DFT results

* rhombohedral Au2BiAs (space group R-3m, rhombohedral): r²SCAN Au 5d contribution to N(EF) in states per eV per Au atom 0.12, Bi 6s contribution to N(EF) in states per eV per Bi atom 0.016, Bi 6p contribution to N(EF) in states per eV per Bi atom 0.52, As 4s contribution to N(EF) in states per eV per As atom 0.025, As 4p contribution to N(EF) in states per eV per As atom 0.65
* orthorhombic Hf4Mn3Cu (space group Pmmm, orthorhombic): r²SCAN Hf 5d contribution to N(EF) in states per eV per Hf atom 0.78, Mn 3d contribution to N(EF) in states per eV per Mn atom 1.19, Cu 3d contribution to N(EF) in states per eV per Cu atom 0.12
* orthorhombic Y2Cu3Au (space group Fmmm, orthorhombic): r²SCAN Y 4d contribution to N(EF) in states per eV per Y atom 0.82, Cu 3d contribution to N(EF) in states per eV per Cu atom 0.073, Au 5d contribution to N(EF) in states per eV per Au atom 0.056
* triclinic SrCo3As2 (space group P-1, triclinic): r²SCAN Sr 4d contribution to N(EF) in states per eV per Sr atom 0.15, Co 3d contribution to N(EF) in states per eV per Co atom 0.60, As 4s contribution to N(EF) in states per eV per As atom 0.018, As 4p contribution to N(EF) in states per eV per As atom 0.23
* hexagonal Ca3IrN3 (space group P6_3/m, hexagonal): r²SCAN Ca 3d contribution to N(EF) in states per eV per Ca atom 0.26, Ir 5d contribution to N(EF) in states per eV per Ir atom 1.00, N 2p contribution to N(EF) in states per eV per N atom 0.44
* tetragonal La2Ru5Ga9 (space group I4/mmm, tetragonal): r²SCAN La 5d contribution to N(EF) in states per eV per La atom 0.19, La 4f contribution to N(EF) in states per eV per La atom 0.037, Ru 4d contribution to N(EF) in states per eV per Ru atom 0.46, Ga 4s contribution to N(EF) in states per eV per Ga atom 0.015, Ga 4p contribution to N(EF) in states per eV per Ga atom 0.11
* YbAuGaAl2 (space group I4mm): r²SCAN Yb 5d contribution to N(EF) in states per eV per Yb atom 0.31, Yb 4f contribution to N(EF) in states per eV per Yb atom 1.24, Au 5d contribution to N(EF) in states per eV per Au atom 0.066, Ga 4s contribution to N(EF) in states per eV per Ga atom 0.016, Ga 4p contribution to N(EF) in states per eV per Ga atom 0.29, Al 3p contribution to N(EF) in states per eV per Al atom 0.21
* monoclinic Y2Zr3Rh2 (space group C2/m, monoclinic): r²SCAN Y 4d contribution to N(EF) in states per eV per Y atom 1.08, Zr 4d contribution to N(EF) in states per eV per Zr atom 1.00, Rh 4d contribution to N(EF) in states per eV per Rh atom 0.26
* tetragonal Zr2Rh4Ir2B (space group I4/mmm, tetragonal): r²SCAN Zr 4d contribution to N(EF) in states per eV per Zr atom 0.12, Rh 4d contribution to N(EF) in states per eV per Rh atom 0.76, Ir 5d contribution to N(EF) in states per eV per Ir atom 0.66, B 2p contribution to N(EF) in states per eV per B atom 0.082
* Cr2B (space group Fddd): r²SCAN Cr 3d contribution to N(EF) in states per eV per Cr atom 0.62, B 2p contribution to N(EF) in states per eV per B atom 0.034
* tetragonal Y2Pt4Ga3Sn (space group P-4m2, tetragonal): r²SCAN Y 4d contribution to N(EF) in states per eV per Y atom 0.59, Pt 5d contribution to N(EF) in states per eV per Pt atom 0.17, Ga 4s contribution to N(EF) in states per eV per Ga atom 0.031, Ga 4p contribution to N(EF) in states per eV per Ga atom 0.29, Sn 5s contribution to N(EF) in states per eV per Sn atom 0.021, Sn 5p contribution to N(EF) in states per eV per Sn atom 0.30
* tetragonal CoRh2Zn (space group P4/mmm, tetragonal): r²SCAN Co 3d contribution to N(EF) in states per eV per Co atom 0.81, Rh 4d contribution to N(EF) in states per eV per Rh atom 0.70, Zn 3d contribution to N(EF) in states per eV per Zn atom 0.016